Computed values

TASK run on ordered Mg0.4Zn0.6S0.8Te0.2 (#160) finished: hole conductivity effective mass (directional harmonic mean) = 0.453 m_e, median optical transition energy = 7.810 eV
PBEsol run on Be2Zn2STe3 (Pmm2), at 1.5 GPa finished: hole conductivity effective mass (directional harmonic mean) = 0.283 m_e, median optical transition energy = 5.043 eV
r2SCAN+D3(BJ) run on C8H5BrN2O6 (#2) (remark: doubtful) finished: hole conductivity effective mass (directional harmonic mean) = 6.011 m_e
r2SCAN run on Be2ZnCd2SSe4 (#9), ordered P1 structure with 58% unlike-atom pairs finished: hole conductivity effective mass (directional harmonic mean) = 0.736 m_e, configurational energy relative to the ordered Cm structure containing 42% unlike pairs = -0.749 meV per atom
r2SCAN+D3(BJ) run on S2As2O9 (#14), pressurized to 1 GPa finished: hole conductivity effective mass (directional harmonic mean) = 2.263 m_e
r2SCAN+D3(BJ) run on C14H8Hg2I4S6 (#2), (001)-plane biaxial strain: +1.5% (remark: doubtful) finished: hole conductivity effective mass (directional harmonic mean) = 2.081 m_e
PBEsol run on strontium nickelate (#186), (11-20)-plane biaxial strain: -2.25%, cell clamped out of plane (remark: doubtful) finished: hole conductivity effective mass (directional harmonic mean) = 3.351 m_e
mTASK run on C6H4ClNO (#4) (remark: doubtful) finished: hole conductivity effective mass (directional harmonic mean) = 3.944 m_e
PBEsol run on 1:2 ordered perovskite barium magnesium tantalate, pressurized to 6 GPa (remark: doubtful) finished: hole conductivity effective mass (directional harmonic mean) = 1.227 m_e
r2SCAN+D3(BJ) run on C5H8N4O4 (#9), pressurized to 6 GPa finished: hole conductivity effective mass (directional harmonic mean) = 2.323 m_e
PBEsol run on ordered Ba3Mo0.5W0.5O6 (#148) (remark: doubtful) finished: hole conductivity effective mass (directional harmonic mean) = 3.983 m_e
vdW-DF-cx run on strontium nitride fluoride (#227) (remark: doubtful) finished: hole conductivity effective mass (directional harmonic mean) = 5.186 m_e